ZnWO4 (zinc tungsten oxide) (P2/c, #13), Co on the Zn site, substitution level 1/8 by r2SCAN+rVV10 -> total magnetic moment per cell 3 Bohr magnetons, maximum spin magnetic moment on a single atom 2.616 Bohr magnetons
Bi3S6Si (Cmc21, #36), Ga on the Si site, substitution level 1/4 by HSE -> energy of substitution -0.88 eV
Hf2Ge (I4/mcm), In substituting for Ge, 1 in 8 by HISS -> DOS near E_F (about ±0.4 eV) 0.312 states/eV per atom
CdO (P63/m), (10-10) surface, 19.7 Å film by GGA-PBEsol -> IP 5.14 eV
Pb6Se5 (C2/m, #12) by r²SCAN -> shortest nearest-neighbor distance 3.037 Å
(110) HfMg3Ni4 surface (P4/mmm, #123), 6.5 Å slab by r²SCAN -> calculated VBM–CBM gap 0.00 eV
NaO (disodium peroxide) (P63/mmc, #194), (11-20)-oriented surface, 9.2 Å slab by r²SCAN -> electron affinity (EA) 1.23 eV
NbWIr6 (P-6m2), neutral H interstitial, 24-atom cell by HSE -> DOS near E_F (about ±0.4 eV) 0.364 states/eV per atom
Fe2MnNZn (P4/mmm, #123), Ni on the Fe site, substitution level 1/12 by PBEsol+DMFT -> largest long-lived d-shell local moment in the paramagnetic state 1.958 Bohr magnetons, highest instantaneous on-site magnetic moment of the d electrons 2.629 Bohr magnetons
LaLuO3 (lanthanum lutetium oxide) (P63/mmc, #194), (11-20)-oriented surface, 7.6 Å slab by HSE -> electron affinity (EA) 1.33 eV
AuBaMg2 (R3m, #160) by HSE (remark: doubtful: it includes the strain energy of another functional's geometry) -> E_form -0.39 eV atom⁻¹
(11-20) CaLa2P surface (R-3m, #166), 4.0 Å slab by HISS+SOC -> work function Φ 2.44 eV